Simulation summary

Q: What does r²SCAN on r²SCAN+rVV10 geometries give for a surface Zn atom (bonded to 4 O; 1.4 Å below the adsorbate-free surface's top heavy atom) beside intact adsorbed SiMe3(NMe2) on hydroxyl-covered wurtzite-type ZnO(0001) bearing 5.6 bridge-bonded OH groups per square nanometer (coverage 0.92 per nm²) (remark: the slab has an unscreened polarization field; a bond of the surface opens)?
A: The initial-state Bader charge of Zn (no core hole) is 1.28 e and the final-state partial charge on Zn from Bader analysis, including the charge of the core hole is 1.86 e.